DFT results

r2SCAN with independent particles and HSE06's gap, at 589 nm gives Pb3ZnO4 (P2_13) an optical birefringence at λ = 589 nm (provided ħω is below the direct bandgap) of 0.000 and a real part of the refractive index at 589 nm (provided the direct gap exceeds the photon energy) of 2.27. r2SCAN+D4 predicts that Lu3C2 (P-3m1) has a density of 9.97 g/cm³, a formation energy with respect to competing phases of -1 meV per atom and a density of states at the Fermi level of 0.20 per eV per atom. Boltzmann equation in PET-MAD, on a structure that the potential relaxed and DFT didn't predicts that Mg2CdV2O8 (P2_1/c) (temperature: 300) has a relative coherence contribution to the lattice thermal conductivity at 300 K (BTE, machine-learned potential) of 62.16 %, a relative contribution of four-phonon processes to the scattering of heat-carrying modes at 300 K, from the Boltzmann transport equation with a machine-learned potential of 17.9 %, a phonon MFP at 50% of cumulative κ_L at 300 K from the Boltzmann transport equation with an MLIP of 1.2 nm, a lattice contribution to the a-axis thermal conductivity at 300 K (MLFF + BTE) of 1.11 W m⁻¹ K⁻¹, a bb component of the lattice thermal conductivity tensor at 300 K (BTE with MLIP force constants) of 1.17 W m⁻¹ K⁻¹ and a lattice thermal conductivity κ_L in the c direction at 300 K from the phonon BTE with a machine learning interatomic potential of 1.56 W m⁻¹ K⁻¹. r²SCAN gives the (1 0 0) surface of Hf2GeN4 (Fd-3m) a specific surface energy of 1.63 J m⁻². r2SCANh gives CuGaSi2AsP3 (P1) a total (electronic + ionic) dielectric constant of 12.2. r²SCAN predicts that BaLaAgO2 (Cmcm) has a density of 5.39 g/cm³, a formation energy with respect to competing phases of 147 meV per atom and a cohesive energy of 5.25 eV atom⁻¹. r²SCAN gives TiAl3 (I4/mmm) a λ⟨ω²⟩ (r2SCAN, with any SOC correction) of 158 meV² and a logarithmic average phonon frequency ω_log of 30.5 meV. r²SCAN gives Ba2LaLuGa2O8 (P2_1) an enthalpy of formation of -2.96 eV atom⁻¹. r²SCAN predicts that CuTa3O8 (P-1) has an atomic volume of 13.6 Å3/atom. r2SCAN+U predicts that LuCu6Ta7O22 (C2) (temperature: 300) has a lattice thermal conductivity along the c axis at 300 K (BTE, r2SCAN+U) of 1.71 W m⁻¹ K⁻¹. r²SCAN gives the (0 0 1) surface of cuspidine-type Gd4Ga2O9 a specific surface energy of 1.12 J m⁻². HSE gives Ba6Cu3Sn3SbTe16 (R3c) a calculated minimum direct band gap of 0.86 eV, a density of 5.44 g/cm³ and a formation energy with respect to competing phases of 29 meV per atom. r2SCAN, from the optical spectrum gives IrTe5 (P-3m1) a plasma frequency of the Drude term of 4.28 eV. r²SCAN predicts that the (0 0 1) surface of Ca2BiTaO6 (P2_1) has a VBM depth below vacuum of 4.89 eV. r2SCAN+rVV10 predicts that niobium dioxide (I4/mmm) has an enthalpy of formation of -2.70 eV atom⁻¹. In experiments on NbO2 (I41/a), the formation enthalpy is -796.2 kJ/mol (298 K). optB86b-vdW gives BaAu2 (P6/mmm) a net magnetization of 0.00 μ_B/atom. r²SCAN predicts that CaIr4Sn2Sb10 (P1) has a density of 9.15 g/cm³, a formation energy with respect to competing phases of 4 meV per atom and a cohesive energy of 4.14 eV atom⁻¹. r2SCAN+U gives Fe3Ge2O8 (C2/m) a net magnetization of 0.00 μ_B/atom. r2SCAN+rVV10 gives the (0 1 1) surface of MgAl3SiP5 (C222) a specific surface energy of 1.06 J m⁻². HSE gives La2Ti2O7 (P21) (temperature: 300) a largest principal value of the lattice thermal conductivity tensor at 300 K (HSE06, phonon BTE) of 2.32 W m⁻¹ K⁻¹, an orientation-averaged phonon thermal conductivity at 300 K excluding phonon-isotope scattering (BTE with the HSE06 hybrid functional) of 1.80 W m⁻¹ K⁻¹, a fractional four-phonon scattering rate Γ_4/Γ_tot of heat-carrying phonons at 300 K from the HSE06 Boltzmann transport equation (BTE) of 11.4 %, a HSE06 BTE mean free path Λ_50 at 50% thermal conductivity accumulation at 300 K of 7.9 nm, an a-axis lattice thermal conductivity at 300 K (BTE, HSE06) of 2.32 W m⁻¹ K⁻¹ and a κ_ph,b (300 K, HSE06 BTE) of 1.99 W m⁻¹ K⁻¹. LDA gives La2SnH (P4/nmm) a net magnetization of 0.00 μ_B/atom. GGA-PBEsol gives MnFe2B4 (Immm) a highest spin polarisation of the phonon-limited conductivity along any direction of 0.00 %, a magnitude of the average transport spin polarization (electron–phonon scattering only) of 0.00 % and a ρ_ph(300 K) along the most conductive axis of 61.09 μΩ·cm. r²SCAN gives tetragonal PTO (temperature: 300) a lattice thermal conductivity along the c axis at 300 K (BTE, r2SCAN) of 3.95 W m⁻¹ K⁻¹. When it is measured, the thermal conductivity is 2 W/(m K) (single crystal). r²SCAN predicts that MgScAlTiO6 (R3) has a shear modulus of 101 GPa and a Young's modulus of 259 GPa.